First-principles data

According to r2SCAN+U, monoclinic CuMg2V2O8 (No. 14) (remark: with a line 94% as strong at 658 cm⁻¹) has a position of the strongest IR band of 809 cm⁻¹.

At the r2SCAN+U level, Ni2Mn3O8 (Pmn21) (remark: with a line 95% as strong at 476 cm⁻¹) shows a position of the strongest IR band of 523 cm⁻¹.

According to r²SCAN, monoclinic CaLaMnSbO6 (No. 7) has a position of the strongest IR band of 368 cm⁻¹, an integrated intensity of the strongest infrared band of 1045 km/mol per formula unit, a ΣI_IR/V (all modes) of 59.96 km/mol per Å³, a strongest IR peak intensity normalized to the sum of all IR intensities of 14 % and a highest Γ-point phonon frequency without LO–TO splitting of 637 cm⁻¹.

According to r²SCAN, SrCaFeTaO6 (P21) (remark: with a line 84% as strong at 181 cm⁻¹) has a position of the strongest IR band of 200 cm⁻¹.